Computed values

Compound	Space group	System	Method	Result
La3PdCu3	No. 5	Ba_La center (12-fold site), 1 in 15	DFT-PBEsol	ΔE_sub 0.8 eV
CdZnTe2	R3m	neutral Te interstitial, under -3% of biaxial strain in the (0001) plane ({111} on the underlying cubic axes), 28-atom cell	PBE0@PBE	theoretical largest Eg near the Fermi energy 2.400 eV; theoretical HOMO-LUMO gap 2.400 eV
Co2HfSi2	I4/mmm	-	DFT-PBEsol	DOS within ~0.4 eV of EF 0.545 states/eV per atom
Mg3V2O8 (magnesium orthovanadate)	No. 166	(0001)-oriented surface, 9.1 Å film	DFT-HSE06	E_vac − E_CBM 5.0 eV